Simulation summary

[PBEsol] WMoC in P-3m1, neutral Mo-on-W antisite, 24-atom cell: density of states within about 0.4 eV of the Fermi level = 0.490 states/eV per atom
[r2SCAN-L] InAu₈ in C2/m, no. 12: density of states within about 0.4 eV of the Fermi level = 0.300 states/eV per atom
[r2SCAN+rVV10] AgCu5 in Cmmm, Au substituting for Cu (site 2 of 3), 1 in 30: density of states within about 0.4 eV of the Fermi level = 0.281 states/eV per atom
[HSE06] AlAg₂ in Cm, no. 8: density of states within about 0.4 eV of the Fermi level = 0.235 states/eV per atom
[r2SCAN+D3(BJ)-ATM] AlZnLa in Imm2, no. 44 (remark: doubtful: the average over energy may be far from the value at the Fermi level itself, and can even change the other way): density of states within about 0.4 eV of the Fermi level = 0.509 states/eV per atom
[PBEsol] Mg4MnNi7 in C2221, middle pair: density of states within about 0.4 eV of the Fermi level = 0.841 states/eV per atom, largest spin moment on one atom = 2.727 μB, interaction energy of the pair (negative for attraction) = 0.052 eV
[r2SCAN] Ca2Ir3PtSi4 in C222, Fe substituting for Ir (4-fold site), 1 in 9: density of states within about 0.4 eV of the Fermi level = 0.452 states/eV per atom
[HSE06] Y₆BS₅ in C2/m, no. 12: density of states within about 0.4 eV of the Fermi level = 0.280 states/eV per atom